rVV10 run on BiTeBr in No. 11 (remark: doubtful: it relaxed to a cell whose proportions differ from the given one's by over 8%) finished: highest zone-centre vibration of the computed cell = 146.6 cm⁻¹